Calculated properties

O1-NiO2 (P-3m1) (-0.8% uniaxial strain along [1-100]) was studied in DFT (LDA) (remark: doubtful: it relaxed to a cell whose proportions differ from the given one's by over 8%), where its mean electron effective mass equals 0.72 electron masses.